Calculated properties

HSE run on Ga3BN3As (P3m1) finished: polycrystalline transverse sound velocity = 4.481 km/s, Debye temperature Θ_D from the average sound velocity = 645.1 K
r²SCAN run on ordered Hg0.25Cd0.75Se0.5Te0.5 (Cmm2, #35) finished: polycrystalline transverse sound velocity = 1.530 km/s, Debye temperature Θ_D from the average sound velocity = 161.3 K